DFT results

monoclinic ytterbium niobate, 300 K; DFT-r2SCAN; intragrain lattice thermal conductivity along a for a grain size of 100 nm: 4.2 W m⁻¹ K⁻¹; lattice thermal conductivity κ_L of an individual 100 nm crystallite along the b axis: 3.3 W m⁻¹ K⁻¹; intragrain lattice thermal conductivity along c for a grain size of 100 nm: 4.4 W m⁻¹ K⁻¹
monoclinic Mn5O8 (C2/m, #12), 600 K; r²SCAN+U; intragrain lattice thermal conductivity along a for a grain size of 100 nm: 3.8 W m⁻¹ K⁻¹; lattice thermal conductivity κ_L of an individual 100 nm crystallite along the b axis: 5.5 W m⁻¹ K⁻¹; intragrain lattice thermal conductivity along c for a grain size of 100 nm: 5.8 W m⁻¹ K⁻¹
Zn(IO3)2 (P21), at 300 K; DFT-r2SCAN; intragrain lattice thermal conductivity along a for a grain size of 100 nm: 1.6 W m⁻¹ K⁻¹; lattice thermal conductivity κ_L of an individual 100 nm crystallite along the b axis: 0.94 W m⁻¹ K⁻¹; intragrain lattice thermal conductivity along c for a grain size of 100 nm: 1.4 W m⁻¹ K⁻¹
monoclinic LiLuW2O8 (P2/c, #13), 300 K; DFT-r2SCAN; intragrain lattice thermal conductivity along a for a grain size of 100 nm: 2.8 W m⁻¹ K⁻¹; lattice thermal conductivity κ_L of an individual 100 nm crystallite along the b axis: 1.4 W m⁻¹ K⁻¹; intragrain lattice thermal conductivity along c for a grain size of 100 nm: 2.0 W m⁻¹ K⁻¹
orthorhombic Ca5TaN5 (Pbcm, #57), 300 K; DFT-r2SCAN; intragrain lattice thermal conductivity along a for a grain size of 100 nm: 2.9 W m⁻¹ K⁻¹; lattice thermal conductivity κ_L of an individual 100 nm crystallite along the b axis: 2.4 W m⁻¹ K⁻¹; intragrain lattice thermal conductivity along c for a grain size of 100 nm: 3.6 W m⁻¹ K⁻¹
PtGaCrO6 (P42nm), at 600 K; DFT-r2SCAN (remark: metallic, and in good metals electrons carry most of the heat; the lattice part leaves out scattering by electrons, so may be too high); intragrain lattice thermal conductivity along a for a grain size of 100 nm: 6.2 W m⁻¹ K⁻¹; lattice thermal conductivity κ_L of an individual 100 nm crystallite along the b axis: 6.2 W m⁻¹ K⁻¹; intragrain lattice thermal conductivity along c for a grain size of 100 nm: 6.7 W m⁻¹ K⁻¹
monoclinic EuMoO4F (P2_1/c, #14), 600 K; DFT-r2SCAN; intragrain lattice thermal conductivity along a for a grain size of 100 nm: 1.2 W m⁻¹ K⁻¹; lattice thermal conductivity κ_L of an individual 100 nm crystallite along the b axis: 1.1 W m⁻¹ K⁻¹; intragrain lattice thermal conductivity along c for a grain size of 100 nm: 1.3 W m⁻¹ K⁻¹
tetragonal In2AlP3 (I-4m2, #119), 300 K; DFT-r2SCAN; intragrain lattice thermal conductivity along a for a grain size of 100 nm: 12 W m⁻¹ K⁻¹; lattice thermal conductivity κ_L of an individual 100 nm crystallite along the b axis: 12 W m⁻¹ K⁻¹; intragrain lattice thermal conductivity along c for a grain size of 100 nm: 4.7 W m⁻¹ K⁻¹
MnTaWO6 (P42nm), at 300 K; r²SCAN+U; intragrain lattice thermal conductivity along a for a grain size of 100 nm: 4.8 W m⁻¹ K⁻¹; lattice thermal conductivity κ_L of an individual 100 nm crystallite along the b axis: 4.8 W m⁻¹ K⁻¹; intragrain lattice thermal conductivity along c for a grain size of 100 nm: 3.5 W m⁻¹ K⁻¹
Ag2NiRhF8 (P2/m), at 300 K; r²SCAN+U; intragrain lattice thermal conductivity along a for a grain size of 100 nm: 1.1 W m⁻¹ K⁻¹; lattice thermal conductivity κ_L of an individual 100 nm crystallite along the b axis: 2.4 W m⁻¹ K⁻¹; intragrain lattice thermal conductivity along c for a grain size of 100 nm: 1.3 W m⁻¹ K⁻¹
orthorhombic BaGd2ZnO5 (Pnma, #62), 300 K; DFT-r2SCAN; intragrain lattice thermal conductivity along a for a grain size of 100 nm: 1.9 W m⁻¹ K⁻¹; lattice thermal conductivity κ_L of an individual 100 nm crystallite along the b axis: 2.8 W m⁻¹ K⁻¹; intragrain lattice thermal conductivity along c for a grain size of 100 nm: 1.9 W m⁻¹ K⁻¹
orthorhombic K2CdSn (Cmcm, #63), 300 K; DFT-r2SCAN; intragrain lattice thermal conductivity along a for a grain size of 100 nm: 0.50 W m⁻¹ K⁻¹; lattice thermal conductivity κ_L of an individual 100 nm crystallite along the b axis: 0.57 W m⁻¹ K⁻¹; intragrain lattice thermal conductivity along c for a grain size of 100 nm: 0.80 W m⁻¹ K⁻¹
orthorhombic CuAlSeS (I2_12_12_1, #24), 300 K; DFT-r2SCAN; intragrain lattice thermal conductivity along a for a grain size of 100 nm: 2.4 W m⁻¹ K⁻¹; lattice thermal conductivity κ_L of an individual 100 nm crystallite along the b axis: 2.3 W m⁻¹ K⁻¹; intragrain lattice thermal conductivity along c for a grain size of 100 nm: 2.3 W m⁻¹ K⁻¹
tetragonal SrMnPF (P4/nmm, #129), 600 K; DFT-r2SCAN; intragrain lattice thermal conductivity along a for a grain size of 100 nm: 3.6 W m⁻¹ K⁻¹; lattice thermal conductivity κ_L of an individual 100 nm crystallite along the b axis: 3.6 W m⁻¹ K⁻¹; intragrain lattice thermal conductivity along c for a grain size of 100 nm: 1.6 W m⁻¹ K⁻¹
TaVO4 (P2/c), at 600 K; r²SCAN+U; intragrain lattice thermal conductivity along a for a grain size of 100 nm: 4.2 W m⁻¹ K⁻¹; lattice thermal conductivity κ_L of an individual 100 nm crystallite along the b axis: 3.3 W m⁻¹ K⁻¹; intragrain lattice thermal conductivity along c for a grain size of 100 nm: 5.2 W m⁻¹ K⁻¹
orthorhombic CsCdAuS2 (Cmme, #67), 300 K; r²SCAN+rVV10; intragrain lattice thermal conductivity along a for a grain size of 100 nm: 0.71 W m⁻¹ K⁻¹; lattice thermal conductivity κ_L of an individual 100 nm crystallite along the b axis: 0.44 W m⁻¹ K⁻¹; intragrain lattice thermal conductivity along c for a grain size of 100 nm: 0.90 W m⁻¹ K⁻¹